Calculated properties

At the B3LYP-D4/C-PCM level, the first intermediate in the aqueous cleavage of the Si-O bond of SiF3-OTi(OH)3 (a cluster model of a silicate of Ti) by acid hydrolysis with H3O⁺ (3 further explicit waters, etchant at 1 mol/L, associative path; at this point: adduct) shows a Si–O_LG distance (LG: leaving group) of 1.631 angstrom.
According to r2SCAN, antipolar orthorhombic (Pbca) HfO2 doped with 6.25 cat.% In, charge-compensated by oxygen vacancies on 1.56% of the O sites (clamped to the polar phase's (001) plane at +2% biaxial strain, in its own lowest orientation, one quasi-random Hf30In2O63 cell) (remark: not checked against measurements) has a ΔE relative to the polar Pca2_1 film of -17.2 meV per formula unit.